Relaxed structures from a DFT study of Si substituting for Al at the coincidence interface of IrAl(110) with O-terminated α-quartz SiO2(0001)

They can include metastable forms and reference structures, such as a clean host or a free molecule. Learned potentials proposed many of the starting structures, and made any amorphous part.

A periodic cell (Al62Ir63O72Si31), relaxed in r2SCAN with the first 38 atoms held:
228
Lattice="0 8.4671 0 -14.9678 0 0 -0.5509 -0.9643 24.3807" pbc="T T T"
Al -13.237 5.798 0.03
Ir -11.654 3.869 0.143
Al -4.306 5.952 0.079
Ir -8.662 8.091 0.149
Ir -5.742 3.913 0.219
Ir -14.893 3.962 0.206
Ir -8.649 4.043 0.19
Ir -2.746 4.045 0.237
Ir -14.695 8.234 0.212
Ir -11.917 8.236 0.198
Ir -2.844 8.154 0.217
Ir -5.69 8.269 0.213
Si -12.215 1.579 21.498
Si -9.733 5.807 21.552
Si -14.733 5.739 21.717
Si -7.29 1.727 21.75
Si -2.18 1.705 21.793
Si -4.706 5.992 21.775
O -13.592 0.952 21.983
O -0.994 4.904 22.312
O -10.976 5.304 22.412
O -5.91 1.82 22.624
O -8.476 5.984 22.592
O -3.346 6.146 22.655
O -8.473 1.477 22.832
O -11.264 1.665 22.831
O -3.3 1.253 22.92
O -0.937 1.65 22.893
O -5.817 5.534 22.92
O -13.713 5.913 22.992
Al -14.182 0.908 23.604
Al -2.096 5.154 23.636
Al -4.886 0.878 23.799
Al -7.585 5.045 23.811
Al -10.874 5.057 24.145
Al -10.785 0.637 24.218
Al -1.925 0.715 24.338
Al -7.863 0.76 24.372
Al -13.239 3.764 2.089
Al -10.238 3.791 2.134
Al -10.266 8.016 2.075
Al -1.268 8.02 2.147
Ir -14.768 1.713 2.2
Ir -11.743 1.672 2.183
Ir -8.775 1.664 2.152
Ir -5.777 1.688 2.213
Ir -2.783 1.678 2.19
Al -7.261 3.802 2.172
Al -4.266 3.78 2.193
Al -1.298 3.814 2.226
Ir -14.745 5.906 2.187
Ir -11.762 5.902 2.156
Ir -8.779 5.917 2.182
Ir -5.78 5.915 2.196
Ir -2.768 5.938 2.238
Al -13.277 8.042 2.213
Al -7.259 8.009 2.167
Al -4.276 8.042 2.224
Al -13.254 1.689 4.247
Al -10.282 1.679 4.232
Al -7.27 1.679 4.249
Al -13.271 5.918 4.237
Al -10.258 5.919 4.234
Al -7.283 5.922 4.247
Al -4.271 1.685 4.271
Al -1.287 1.689 4.255
Ir -14.747 3.796 4.306
Ir -11.765 3.804 4.272
Ir -8.767 3.78 4.277
Ir -5.776 3.801 4.302
Ir -2.783 3.804 4.311
Al -4.277 5.926 4.264
Al -1.269 5.929 4.279
Ir -14.761 8.044 4.306
Ir -11.761 8.016 4.279
Ir -8.778 8.039 4.278
Ir -5.778 8.027 4.305
Ir -2.769 8.035 4.32
Ir -8.761 5.907 6.349
Ir -14.757 1.675 6.391
Ir -11.766 1.674 6.356
Ir -8.776 1.682 6.359
Ir -5.769 1.666 6.37
Ir -2.775 1.684 6.375
Al -13.277 3.801 6.417
Al -10.27 3.796 6.384
Al -7.246 3.798 6.408
Al -4.289 3.8 6.416
Al -1.269 3.801 6.427
Ir -14.754 5.926 6.387
Ir -11.772 5.914 6.354
Ir -5.779 5.921 6.373
Ir -2.775 5.912 6.378
Al -13.265 8.033 6.437
Al -10.282 8.032 6.39
Al -7.277 8.03 6.415
Al -4.259 8.032 6.435
Al -1.287 8.038 6.468
Ir -11.732 3.797 8.429
Ir -8.781 3.812 8.442
Ir -2.794 3.819 8.44
Al -10.254 5.948 8.414
Ir -8.786 8.042 8.449
Al -13.249 1.717 8.505
Al -10.294 1.663 8.491
Al -7.266 1.705 8.467
Al -4.25 1.68 8.526
Al -1.299 1.688 8.549
Ir -14.78 3.822 8.492
Ir -5.749 3.8 8.468
Al -13.287 5.899 8.541
Al -7.267 5.899 8.539
Al -4.275 5.936 8.509
Ir -14.722 8.038 8.532
Ir -11.77 8.034 8.502
Ir -5.799 8.025 8.475
Ir -2.789 8.045 8.494
Al -1.292 5.943 8.551
Ir -5.767 1.643 10.488
Ir -14.726 1.71 10.514
Ir -8.801 1.755 10.486
Si -10.224 3.828 10.522
Ir -11.699 5.768 10.454
Ir -8.816 5.908 10.528
Al -7.345 -0.389 10.613
Ir -2.831 1.471 10.645
Ir -11.723 1.818 10.571
Ir -14.777 5.889 10.597
Ir -5.785 5.863 10.559
Ir -2.808 6.111 10.584
Ir -13.222 -0.415 10.874
Ir -4.1 3.802 10.919
Ir -1.435 3.769 10.891
Al -10.474 7.912 11.134
Al -7.154 3.627 11.187
Al -13.367 3.748 11.209
Al -4.508 7.903 11.329
Al -1.012 -0.383 11.365
Al -7.275 5.9 12.53
Al -10.034 1.68 12.58
Al -4.559 1.797 12.61
Al -12.887 6.087 12.573
Al -2.112 5.176 12.82
Al -1.059 2.23 12.882
O -10.369 -0.045 12.998
O -7.524 4.166 13.007
O -13.138 4.297 13.003
O -4.841 -0.002 13.104
O -1.082 0.304 13.128
O -2.226 3.673 13.833
O -9.493 2.582 13.923
O -6.873 6.876 13.857
O -14.737 2.479 14.02
O -2.032 6.493 13.96
O -12.162 6.72 13.998
O -4.507 2.456 14.186
Si -8.424 3.697 14.33
Si -5.826 -0.495 14.355
Si -13.743 3.649 14.419
Si -11.143 7.885 14.373
Si -1.365 7.852 14.489
O -6.664 0.764 14.909
Si -3.494 3.473 14.866
O -9.177 5.02 14.868
O -11.913 0.691 14.988
O -14.51 4.902 15.09
O -4.246 4.867 15.171
O -2.254 0.416 15.374
O -12.577 3.151 15.434
O -15.056 7.434 15.423
O -9.996 7.425 15.419
O -7.389 3.208 15.47
O -4.905 7.391 15.545
Si -6.914 1.804 16.115
Si -9.472 6.049 16.083
Si -12.061 1.792 16.159
O -2.82 2.899 16.21
Si -14.568 6.079 16.189
Si -4.485 6.023 16.277
Si -2.223 1.454 16.615
O -10.627 2.02 16.866
O -13.122 6.312 16.858
O -8.116 6.306 16.921
O -5.56 2.023 16.972
O -8.083 1.254 17.082
O -0.731 1.68 17.14
O -10.612 5.47 17.071
O -3.117 6.291 17.072
O -13.111 1.279 17.284
O -5.616 5.579 17.339
O -0.625 5.607 17.358
O -3.216 0.922 17.767
Si -9.484 1.443 17.856
Si -11.993 5.74 17.867
Si -7.073 5.731 18.008
Si -14.465 1.443 18.144
Si -2.022 5.799 18.137
Si -4.666 1.486 18.204
O -9.884 0.002 18.464
O -12.44 4.336 18.525
O -7.525 4.279 18.545
O -5.414 0.239 18.87
O -2.511 4.443 18.877
O -14.785 0.111 19.008
O -11.806 6.823 19.047
O -9.314 2.47 19.092
O -14.359 2.694 19.159
O -4.472 2.686 19.268
O -7.022 6.713 19.3
O -1.876 6.935 19.265
Si -10.806 -0.548 19.677
Si -8.44 3.657 19.723
Si -13.306 3.767 19.765
Si -6.233 -0.54 19.998
Si -0.909 -0.5 20.027
Si -3.513 3.779 19.952
O -11.602 0.689 20.304
O -9.395 4.776 20.35
O -14.105 4.987 20.443
O -1.887 0.638 20.645
O -4.483 4.878 20.639
O -7.242 0.467 20.736
O -12.379 3.066 20.876
O -7.487 3.087 20.908
O -9.939 7.251 20.853
O -2.627 3.074 21.114
O -5.175 7.371 21.103
O -15.154 7.219 21.245

A periodic cell (Al62Ir63O72Si31), relaxed in r2SCAN with the first 38 atoms held:
228
Lattice="0 8.4671 0 -14.9678 0 0 -0.5509 -0.9643 24.3807" pbc="T T T"
Al -13.237 5.798 0.03
Ir -11.654 3.869 0.143
Al -4.306 5.952 0.079
Ir -8.662 8.091 0.149
Ir -5.742 3.913 0.219
Ir -14.893 3.962 0.206
Ir -8.649 4.043 0.19
Ir -2.746 4.045 0.237
Ir -14.695 8.234 0.212
Ir -11.917 8.236 0.198
Ir -2.844 8.154 0.217
Ir -5.69 8.269 0.213
Si -12.215 1.579 21.498
Si -9.733 5.807 21.552
Si -14.733 5.739 21.717
Si -7.29 1.727 21.75
Si -2.18 1.705 21.793
Si -4.706 5.992 21.775
O -13.592 0.952 21.983
O -0.994 4.904 22.312
O -10.976 5.304 22.412
O -5.91 1.82 22.624
O -8.476 5.984 22.592
O -3.346 6.146 22.655
O -8.473 1.477 22.832
O -11.264 1.665 22.831
O -3.3 1.253 22.92
O -0.937 1.65 22.893
O -5.817 5.534 22.92
O -13.713 5.913 22.992
Al -14.182 0.908 23.604
Al -2.096 5.154 23.636
Al -4.886 0.878 23.799
Al -7.585 5.045 23.811
Al -10.874 5.057 24.145
Al -10.785 0.637 24.218
Al -1.925 0.715 24.338
Al -7.863 0.76 24.372
Al -13.238 3.764 2.091
Al -10.239 3.791 2.135
Al -10.268 8.016 2.074
Al -1.266 8.02 2.146
Ir -14.767 1.714 2.201
Ir -11.744 1.672 2.182
Ir -8.776 1.663 2.153
Ir -5.778 1.688 2.213
Ir -2.781 1.678 2.189
Al -7.262 3.802 2.173
Al -4.266 3.78 2.193
Al -1.296 3.814 2.227
Ir -14.743 5.906 2.187
Ir -11.762 5.902 2.156
Ir -8.78 5.917 2.181
Ir -5.781 5.914 2.196
Ir -2.766 5.938 2.236
Al -13.277 8.042 2.213
Al -7.26 8.009 2.166
Al -4.275 8.042 2.222
Al -10.285 1.681 4.231
Al -7.272 1.68 4.249
Al -13.268 5.917 4.24
Al -10.261 5.917 4.234
Al -7.287 5.92 4.247
Al -13.252 1.691 4.252
Al -4.269 1.686 4.267
Al -1.285 1.689 4.256
Ir -14.745 3.796 4.309
Ir -11.765 3.804 4.274
Ir -8.769 3.781 4.279
Ir -5.777 3.8 4.303
Ir -2.782 3.803 4.31
Al -4.275 5.924 4.26
Al -1.266 5.928 4.277
Ir -14.76 8.044 4.306
Ir -11.761 8.016 4.278
Ir -8.781 8.038 4.276
Ir -5.778 8.026 4.302
Ir -2.767 8.035 4.317
Ir -14.757 1.675 6.394
Ir -11.763 1.677 6.359
Ir -8.783 1.685 6.356
Ir -5.765 1.665 6.368
Ir -2.776 1.684 6.375
Al -13.272 3.801 6.426
Al -10.273 3.796 6.4
Al -7.252 3.796 6.41
Al -4.289 3.798 6.415
Al -1.267 3.799 6.429
Ir -14.756 5.926 6.386
Ir -11.769 5.914 6.357
Ir -8.768 5.903 6.352
Ir -5.776 5.919 6.371
Ir -2.775 5.91 6.373
Al -13.263 8.034 6.439
Al -10.289 8.033 6.389
Al -7.28 8.03 6.396
Al -4.251 8.031 6.422
Al -1.287 8.039 6.465
Al -7.269 1.721 8.433
Ir -11.739 3.8 8.441
Ir -2.8 3.817 8.44
Al -10.252 5.933 8.449
Ir -8.765 8.045 8.426
Al -13.244 1.717 8.506
Al -10.288 1.677 8.529
Al -4.256 1.677 8.537
Ir -14.784 3.821 8.497
Ir -8.759 3.808 8.463
Ir -5.744 3.797 8.484
Al -13.295 5.903 8.527
Al -7.264 5.883 8.504
Al -4.271 5.934 8.504
Ir -14.729 8.041 8.531
Ir -11.763 8.038 8.489
Ir -5.81 8.021 8.464
Ir -2.795 8.042 8.487
Al -1.303 1.688 8.551
Al -1.295 5.943 8.55
Ir -11.741 5.82 10.449
Si -7.289 -0.399 10.497
Ir -8.747 1.63 10.5
Ir -5.806 1.594 10.489
Ir -14.73 1.727 10.514
Ir -5.795 5.911 10.541
Ir -8.755 6.054 10.523
Ir -2.85 1.461 10.648
Ir -11.737 1.748 10.587
Al -10.204 3.846 10.634
Ir -14.79 5.877 10.59
Ir -2.822 6.105 10.584
Ir -13.266 -0.419 10.884
Ir -4.128 3.799 10.907
Ir -1.448 3.766 10.888
Al -7.198 3.634 11.135
Al -13.287 3.748 11.187
Al -10.523 7.909 11.181
Al -1.014 -0.382 11.36
Al -4.468 7.898 11.369
Al -7.278 5.905 12.534
Al -10.05 1.682 12.576
Al -4.568 1.815 12.603
Al -12.874 6.078 12.587
Al -2.11 5.181 12.818
Al -1.071 2.237 12.884
O -10.365 -0.044 13.021
O -7.525 4.165 12.987
O -13.142 4.294 13.002
O -4.844 0.01 13.11
O -1.087 0.308 13.124
O -2.234 3.679 13.831
O -9.498 2.596 13.91
O -6.85 6.856 13.868
O -14.747 2.481 14.021
O -2.031 6.498 13.959
O -12.154 6.713 14.013
O -4.52 2.469 14.181
Si -8.419 3.702 14.316
Si -5.825 -0.495 14.361
Si -13.749 3.649 14.415
Si -11.142 7.884 14.393
Si -1.363 7.857 14.486
O -6.673 0.759 14.909
Si -3.502 3.481 14.864
O -9.168 5.027 14.86
O -11.921 0.686 15.001
O -14.513 4.905 15.085
O -4.249 4.877 15.171
O -2.25 0.421 15.373
O -12.585 3.15 15.431
O -15.054 7.437 15.421
O -9.994 7.427 15.437
O -7.388 3.208 15.457
O -4.897 7.404 15.552
Si -6.919 1.806 16.11
Si -9.469 6.044 16.085
Si -12.068 1.795 16.164
O -2.829 2.901 16.206
Si -14.567 6.081 16.186
Si -4.482 6.031 16.279
Si -2.227 1.458 16.613
O -10.634 2.025 16.87
O -13.12 6.309 16.854
O -8.115 6.301 16.925
O -5.566 2.023 16.969
O -8.09 1.262 17.078
O -0.738 1.689 17.146
O -10.611 5.457 17.066
O -3.113 6.292 17.072
O -13.119 1.286 17.289
O -5.612 5.586 17.342
O -0.622 5.609 17.357
O -3.222 0.922 17.763
Si -9.488 1.447 17.856
Si -11.991 5.735 17.863
Si -7.069 5.731 18.012
Si -14.473 1.447 18.149
Si -2.019 5.798 18.137
Si -4.671 1.488 18.201
O -9.883 0.006 18.466
O -12.443 4.333 18.523
O -7.519 4.277 18.547
O -5.417 0.242 18.871
O -2.51 4.442 18.875
O -14.789 0.112 19.008
O -11.8 6.819 19.041
O -9.316 2.473 19.092
O -14.365 2.695 19.167
O -4.473 2.688 19.264
O -7.021 6.713 19.303
O -1.875 6.931 19.268
Si -10.805 -0.549 19.676
Si -8.438 3.658 19.724
Si -13.306 3.767 19.766
Si -3.513 3.779 19.95
Si -6.234 -0.539 19.999
Si -0.91 -0.501 20.029
O -11.605 0.686 20.304
O -9.393 4.777 20.349
O -14.102 4.989 20.444
O -1.89 0.636 20.647
O -4.482 4.878 20.639
O -7.243 0.467 20.737
O -12.378 3.066 20.876
O -7.487 3.087 20.91
O -9.94 7.25 20.854
O -2.628 3.073 21.112
O -5.174 7.372 21.103
O -15.154 7.219 21.246

A periodic cell (Al62Ir63O72Si31), relaxed in r2SCAN with the first 38 atoms held:
228
Lattice="0 8.4671 0 -14.9678 0 0 -0.5509 -0.9643 24.3807" pbc="T T T"
Al -13.237 5.798 0.03
Ir -11.654 3.869 0.143
Al -4.306 5.952 0.079
Ir -8.662 8.091 0.149
Ir -5.742 3.913 0.219
Ir -14.893 3.962 0.206
Ir -8.649 4.043 0.19
Ir -2.746 4.045 0.237
Ir -14.695 8.234 0.212
Ir -11.917 8.236 0.198
Ir -2.844 8.154 0.217
Ir -5.69 8.269 0.213
Si -12.215 1.579 21.498
Si -9.733 5.807 21.552
Si -14.733 5.739 21.717
Si -7.29 1.727 21.75
Si -2.18 1.705 21.793
Si -4.706 5.992 21.775
O -13.592 0.952 21.983
O -0.994 4.904 22.312
O -10.976 5.304 22.412
O -5.91 1.82 22.624
O -8.476 5.984 22.592
O -3.346 6.146 22.655
O -8.473 1.477 22.832
O -11.264 1.665 22.831
O -3.3 1.253 22.92
O -0.937 1.65 22.893
O -5.817 5.534 22.92
O -13.713 5.913 22.992
Al -14.182 0.908 23.604
Al -2.096 5.154 23.636
Al -4.886 0.878 23.799
Al -7.585 5.045 23.811
Al -10.874 5.057 24.145
Al -10.785 0.637 24.218
Al -1.925 0.715 24.338
Al -7.863 0.76 24.372
Al -13.233 3.767 2.09
Al -10.234 3.795 2.135
Al -10.263 8.018 2.076
Al -1.263 8.023 2.146
Ir -14.761 1.716 2.198
Ir -11.737 1.675 2.182
Ir -8.771 1.666 2.153
Ir -5.773 1.691 2.212
Ir -2.777 1.681 2.188
Al -7.259 3.805 2.173
Al -4.264 3.783 2.193
Al -1.292 3.817 2.225
Ir -14.738 5.909 2.186
Ir -11.756 5.905 2.154
Ir -8.774 5.92 2.182
Ir -5.777 5.917 2.196
Ir -2.762 5.94 2.235
Al -13.271 8.045 2.213
Al -7.256 8.012 2.168
Al -4.273 8.045 2.223
Al -13.244 1.695 4.248
Al -10.274 1.685 4.234
Al -13.258 5.921 4.239
Al -10.25 5.922 4.235
Al -7.279 5.926 4.25
Al -7.265 1.684 4.251
Al -4.265 1.689 4.268
Al -1.275 1.693 4.251
Ir -14.736 3.801 4.306
Ir -11.756 3.808 4.272
Ir -8.76 3.785 4.279
Ir -5.77 3.804 4.302
Ir -2.773 3.808 4.306
Al -4.269 5.93 4.261
Al -1.259 5.933 4.274
Ir -14.751 8.048 4.304
Ir -11.752 8.021 4.278
Ir -8.772 8.043 4.279
Ir -5.771 8.032 4.305
Ir -2.76 8.04 4.316
Ir -14.745 1.681 6.39
Ir -11.754 1.683 6.356
Ir -8.767 1.691 6.362
Ir -5.757 1.674 6.372
Ir -2.762 1.69 6.368
Al -13.259 3.806 6.423
Al -10.264 3.802 6.393
Al -7.24 3.804 6.414
Al -4.273 3.806 6.404
Al -1.253 3.806 6.424
Ir -14.743 5.932 6.382
Ir -11.756 5.919 6.357
Ir -8.755 5.909 6.351
Ir -5.766 5.924 6.371
Ir -2.761 5.918 6.371
Al -13.249 8.039 6.438
Al -10.272 8.038 6.394
Al -7.268 8.035 6.412
Al -4.244 8.037 6.428
Al -1.274 8.044 6.462
Ir -11.727 3.811 8.44
Ir -2.781 3.826 8.43
Ir -8.772 8.036 8.434
Al -13.232 1.724 8.506
Al -10.292 1.685 8.509
Al -7.254 1.702 8.462
Al -4.226 1.688 8.511
Al -1.283 1.697 8.543
Ir -14.767 3.828 8.493
Ir -8.745 3.823 8.454
Ir -5.725 3.823 8.475
Al -13.278 5.909 8.521
Al -10.233 5.936 8.456
Al -7.248 5.918 8.531
Al -4.248 5.943 8.503
Al -1.277 5.949 8.546
Ir -14.714 8.047 8.527
Ir -11.753 8.042 8.491
Ir -5.772 8.024 8.47
Ir -2.772 8.052 8.489
Ir -14.721 1.729 10.514
Ir -8.797 1.685 10.479
Ir -5.725 1.658 10.465
Ir -11.723 5.842 10.452
Al -7.302 -0.35 10.607
Ir -2.809 1.48 10.641
Ir -11.737 1.75 10.584
Ir -14.76 5.887 10.58
Ir -5.771 5.883 10.59
Ir -8.712 5.973 10.588
Ir -2.793 6.119 10.581
Al -10.218 3.856 10.653
Al -7.209 3.67 10.825
Ir -13.246 -0.406 10.877
Ir -4.064 3.806 10.926
Ir -1.414 3.785 10.893
Al -13.276 3.754 11.183
Al -10.428 7.914 11.168
Al -4.465 7.927 11.299
Al -1.007 -0.379 11.358
Si -7.22 5.842 12.43
Al -9.974 1.688 12.586
Al -4.567 1.807 12.599
Al -12.849 6.082 12.588
Al -2.148 5.148 12.826
Al -1.067 2.23 12.88
O -10.35 -0.022 13.028
O -13.131 4.299 13.002
O -4.859 -0.013 13.078
O -1.097 0.297 13.128
O -7.46 4.323 13.103
O -6.918 6.851 13.682
O -2.242 3.639 13.839
O -9.429 2.648 13.885
O -14.735 2.474 14.007
O -2.051 6.475 13.957
O -12.134 6.718 14.014
O -4.518 2.408 14.198
Si -5.865 -0.53 14.284
Si -13.744 3.646 14.409
Si -8.385 3.758 14.364
Si -11.13 7.896 14.393
Si -1.379 7.835 14.479
O -6.729 0.689 14.88
Si -3.504 3.427 14.874
O -11.919 0.692 15.001
O -9.186 5.012 14.969
O -14.515 4.895 15.084
O -4.257 4.818 15.182
O -2.272 0.382 15.383
O -12.584 3.152 15.433
O -15.061 7.424 15.403
O -9.986 7.446 15.447
O -7.349 3.178 15.46
O -4.994 7.3 15.474
Si -6.923 1.755 16.09
Si -9.48 6.078 16.14
Si -12.066 1.798 16.165
O -2.828 2.864 16.219
Si -14.584 6.073 16.18
Si -4.513 5.986 16.267
Si -2.225 1.422 16.621
O -5.556 1.941 16.934
O -10.629 2.029 16.865
O -13.148 6.31 16.869
O -8.115 6.346 16.961
O -8.095 1.238 17.071
O -0.73 1.658 17.133
O -10.623 5.513 17.126
O -3.154 6.308 17.058
O -13.109 1.285 17.296
O -5.629 5.556 17.348
O -0.661 5.608 17.333
O -3.211 0.897 17.784
Si -9.493 1.433 17.851
Si -12.023 5.753 17.891
Si -7.077 5.728 18.031
Si -14.469 1.436 18.148
Si -2.052 5.809 18.12
Si -4.669 1.463 18.196
O -9.908 -0.009 18.451
O -12.457 4.335 18.527
O -7.547 4.273 18.539
O -5.417 0.225 18.877
O -2.542 4.452 18.859
O -14.787 0.104 19.009
O -9.314 2.45 19.095
O -11.851 6.834 19.075
O -14.374 2.688 19.163
O -4.491 2.689 19.236
O -7.007 6.689 19.336
O -1.888 6.938 19.253
Si -10.819 -0.551 19.678
Si -8.45 3.647 19.725
Si -13.318 3.761 19.767
Si -3.531 3.775 19.938
Si -6.231 -0.545 20.014
Si -0.917 -0.505 20.024
O -11.595 0.697 20.306
O -9.404 4.764 20.356
O -14.113 4.984 20.442
O -1.89 0.633 20.648
O -4.493 4.874 20.639
O -7.244 0.463 20.74
O -9.938 7.245 20.841
O -12.386 3.065 20.876
O -7.486 3.084 20.904
O -2.639 3.063 21.093
O -5.164 7.38 21.116
O -15.161 7.214 21.24

A periodic cell (Al62Ir63O72Si31), relaxed in r2SCAN with the first 38 atoms held:
228
Lattice="0 8.4671 0 -14.9678 0 0 -0.5509 -0.9643 24.3807" pbc="T T T"
Al -13.237 5.798 0.03
Ir -11.654 3.869 0.143
Al -4.306 5.952 0.079
Ir -8.662 8.091 0.149
Ir -5.742 3.913 0.219
Ir -14.893 3.962 0.206
Ir -8.649 4.043 0.19
Ir -2.746 4.045 0.237
Ir -14.695 8.234 0.212
Ir -11.917 8.236 0.198
Ir -2.844 8.154 0.217
Ir -5.69 8.269 0.213
Si -12.215 1.579 21.498
Si -9.733 5.807 21.552
Si -14.733 5.739 21.717
Si -7.29 1.727 21.75
Si -2.18 1.705 21.793
Si -4.706 5.992 21.775
O -13.592 0.952 21.983
O -0.994 4.904 22.312
O -10.976 5.304 22.412
O -5.91 1.82 22.624
O -8.476 5.984 22.592
O -3.346 6.146 22.655
O -8.473 1.477 22.832
O -11.264 1.665 22.831
O -3.3 1.253 22.92
O -0.937 1.65 22.893
O -5.817 5.534 22.92
O -13.713 5.913 22.992
Al -14.182 0.908 23.604
Al -2.096 5.154 23.636
Al -4.886 0.878 23.799
Al -7.585 5.045 23.811
Al -10.874 5.057 24.145
Al -10.785 0.637 24.218
Al -1.925 0.715 24.338
Al -7.863 0.76 24.372
Al -13.233 3.763 2.09
Al -10.232 3.79 2.135
Al -10.26 8.013 2.075
Al -1.263 8.018 2.147
Ir -14.761 1.713 2.197
Ir -11.735 1.671 2.18
Ir -8.767 1.662 2.152
Ir -5.77 1.686 2.214
Ir -2.777 1.677 2.191
Al -7.255 3.8 2.174
Al -4.262 3.778 2.195
Al -1.293 3.813 2.227
Ir -14.738 5.905 2.186
Ir -11.755 5.901 2.154
Ir -8.77 5.915 2.181
Ir -5.773 5.912 2.199
Ir -2.762 5.936 2.238
Al -13.271 8.04 2.213
Al -7.253 8.007 2.168
Al -4.271 8.04 2.224
Al -13.242 1.687 4.244
Al -10.267 1.677 4.228
Al -13.257 5.913 4.237
Al -10.246 5.914 4.233
Al -7.258 1.677 4.253
Al -4.263 1.682 4.273
Al -1.275 1.686 4.253
Ir -14.736 3.793 4.305
Ir -11.753 3.801 4.27
Ir -8.755 3.777 4.277
Ir -5.764 3.797 4.306
Ir -2.773 3.799 4.315
Al -7.273 5.917 4.251
Al -4.266 5.921 4.267
Al -1.259 5.925 4.278
Ir -14.75 8.041 4.301
Ir -11.747 8.013 4.273
Ir -8.766 8.034 4.277
Ir -5.767 8.023 4.307
Ir -2.759 8.032 4.322
Ir -11.744 1.67 6.345
Ir -8.748 5.9 6.349
Ir -14.742 1.667 6.381
Ir -8.761 1.677 6.356
Ir -5.751 1.663 6.376
Ir -2.761 1.679 6.38
Al -13.26 3.797 6.418
Al -10.252 3.791 6.394
Al -7.234 3.791 6.415
Al -4.269 3.795 6.43
Al -1.253 3.797 6.43
Ir -14.742 5.925 6.379
Ir -11.752 5.908 6.351
Ir -5.761 5.914 6.377
Ir -2.76 5.907 6.381
Al -13.244 8.027 6.427
Al -10.264 8.026 6.389
Al -7.26 8.025 6.415
Al -4.245 8.026 6.438
Al -1.273 8.032 6.464
Ir -11.723 3.792 8.431
Ir -8.74 3.799 8.443
Al -10.229 5.919 8.443
Ir -8.766 8.034 8.431
Al -13.206 1.709 8.468
Al -10.272 1.673 8.51
Al -7.248 1.694 8.468
Al -4.22 1.674 8.539
Al -1.297 1.684 8.531
Ir -14.764 3.804 8.483
Ir -5.724 3.797 8.482
Ir -2.771 3.821 8.463
Al -13.276 5.891 8.511
Al -7.247 5.897 8.531
Al -4.255 5.927 8.519
Ir -14.707 8.038 8.519
Ir -11.746 8.025 8.483
Ir -5.774 8.019 8.478
Ir -2.771 8.024 8.501
Al -1.268 5.931 8.553
Ir -11.725 5.807 10.443
Ir -5.741 1.644 10.489
Ir -14.697 1.728 10.466
Ir -8.77 1.674 10.497
Ir -8.759 5.948 10.53
Al -7.303 -0.401 10.619
Ir -11.727 1.726 10.568
Al -10.207 3.824 10.633
Ir -14.736 5.84 10.572
Ir -5.766 5.854 10.56
Ir -2.783 6.129 10.634
Ir -2.784 1.465 10.661
Ir -4.109 3.781 10.909
Ir -13.207 8.034 10.861
Ir -1.428 3.794 11.013
Al -7.21 3.617 11.16
Al -13.261 3.717 11.195
Al -10.418 7.883 11.158
Al -0.939 -0.434 11.251
Al -4.498 7.909 11.334
Al -7.255 5.888 12.542
Al -10.02 1.659 12.579
Al -4.505 1.792 12.611
Al -12.872 6.051 12.575
Al -0.696 1.969 12.683
Si -2.184 5.27 12.746
O -10.36 -0.06 13.022
O -7.522 4.157 13.011
O -13.161 4.267 13.019
O -4.815 0 13.12
O -0.869 0.177 13.071
O -2.586 4.149 13.844
O -1.95 6.5 13.844
O -9.518 2.6 13.914
O -6.837 6.864 13.865
O -12.165 6.702 14.001
O -14.829 2.5 14.089
O -4.576 2.496 14.161
Si -8.436 3.701 14.327
Si -5.814 -0.487 14.364
Si -13.779 3.646 14.437
Si -1.285 7.842 14.448
Si -11.152 7.871 14.385
O -6.677 0.762 14.903
Si -3.677 3.589 14.882
O -9.177 5.033 14.865
O -11.938 0.674 14.988
O -14.522 4.899 15.123
O -2.212 0.43 15.257
O -12.608 3.129 15.435
O -4.592 4.807 15.394
O -10.017 7.42 15.449
O -7.425 3.201 15.48
O -15.062 7.408 15.461
O -4.9 7.424 15.576
Si -6.941 1.798 16.11
O -2.8 2.929 16.067
Si -9.472 6.044 16.095
Si -12.088 1.774 16.161
Si -14.557 6.062 16.23
Si -4.549 6.075 16.379
Si -2.233 1.485 16.499
O -10.658 2.003 16.875
O -13.102 6.308 16.868
O -8.111 6.306 16.927
O -5.598 2.032 16.98
O -3.077 6.254 17.003
O -8.109 1.231 17.068
O -0.763 1.704 17.099
O -10.599 5.447 17.09
O -13.149 1.261 17.276
O -0.599 5.603 17.414
O -3.244 0.936 17.636
O -5.595 5.788 17.565
Si -9.501 1.435 17.854
Si -11.981 5.723 17.881
Si -14.512 1.445 18.119
Si -7.114 5.787 18.083
Si -2.031 5.788 18.132
Si -4.672 1.467 18.174
O -9.892 -0.003 18.472
O -12.453 4.32 18.52
O -7.519 4.304 18.57
O -5.398 0.203 18.848
O -2.542 4.433 18.858
O -14.846 0.108 18.971
O -9.309 2.475 19.077
O -14.383 2.685 19.148
O -11.797 6.801 19.065
O -4.454 2.643 19.264
O -1.929 6.928 19.264
O -7.148 6.762 19.377
Si -10.808 -0.554 19.687
Si -8.445 3.66 19.729
Si -13.324 3.753 19.758
Si -3.523 3.764 19.949
Si -6.241 -0.532 19.996
Si -0.942 -0.511 20.014
O -11.609 0.684 20.305
O -9.413 4.774 20.347
O -14.112 4.975 20.445
O -1.908 0.629 20.648
O -4.49 4.859 20.65
O -7.228 0.498 20.719
O -12.389 3.059 20.867
O -7.501 3.095 20.922
O -9.939 7.257 20.867
O -2.62 3.074 21.108
O -5.178 7.363 21.089
O -15.16 7.21 21.218
